Simulation summary

In3PBi2 in P3m1, #156 by PET-OMat-S (machine-learned potential) (remark: without LO-TO splitting) → top optical phonon 267 cm⁻¹